First-principles data

r2SCAN run on V₂GeN (P6₃/mmc) finished: density of electronic states g(E) within roughly 0.2 eV on either side of the Fermi level = 0.843 states/eV per atom
PBEsol+DMFT run on L12 Fe3Pt (Pm-3m), +3% biaxial strain in the (111) plane, other dimensions held finished: maximum long-time d-shell magnetic moment in the paramagnetic phase = 2.539 μB, largest instantaneous d-shell magnetic moment = 2.788 μB
HSE06 run on ScMo5 (C2/m), +1.5% biaxial strain in the (001) plane finished: volume = 16 Å³ per atom
SOGGA run on Pd₃Cu (P6₃/mmc) finished: theoretical bandgap energy = 0.0 eV
LDA run on Mg₅ZnO₆ (P3̄m1), P = 20 GPa finished: theoretical Eg^dir = 4.280 eV
HSE06 run on InGaB3P5 (Cm) finished: theoretical bandgap energy = 0.8 eV
r2SCAN run on PtPdAgIn (Cmm2) finished: volume = 17 Å³ per atom
EAM (force field) run on Ta₂PtAl₃ (P6₃/mmc) (remark: doubtful: it relaxed to a cell whose proportions differ from the given one's by over 8%) finished: lowest Γ-point phonon frequency excluding acoustic modes (imaginary reported as negative) = -55.65 cm^-1
HSE06 run on Nb₅Mo (Cmmm), -1.2% uniaxial strain parallel to [010] finished: theoretical bandgap energy = 0.0 eV
MS-B86bl run on ZrIr₂Fe (P4/mmm) finished: magnetization M = 0.4 μ_B/atom
WC run on LiZrBi (P4/nmm) finished: theoretical bandgap energy = 0.0 eV
LDA run on In₃GaP₂Sb₂ (Cm), P = 2 GPa finished: volume = 27 Å³ per atom
r2SCAN+SOC run on MgFeO₂ (I4₁/amd) finished: density of electronic states g(E) within roughly 0.2 eV on either side of the Fermi level = 0.350 states/eV per atom, largest local spin magnetic moment μ_spin = 3.653 μB, largest orbital moment magnitude on any atom = 0.059 μB
LDA run on NiCuTe (F-43m), at 5 GPa finished: density of electronic states g(E) within roughly 0.2 eV on either side of the Fermi level = 0.449 states/eV per atom, average vF = 6.786 10⁵ m/s
LDA run on BaZnCd₃ (I4mm) finished: volume = 25 Å³ per atom
r2SCAN+D4+SOC run on Cs3InP2 (Ibam) (remark: doubtful) finished: hole eff. mass (directional harmonic avg.) = 1.474 m0